When cubic Pd3VS4 (space group P-43m, No. 215) is calculated with r²SCAN, the interband ε2 at 3 eV is 9.8 and the interband ε2 at 5 eV is 2.7.
We ran r²SCAN on PdAu2Ga8 (space group C2/m) and found that its interband ε2 at 3 eV is 12 and its interband ε2 at 5 eV is 4.3.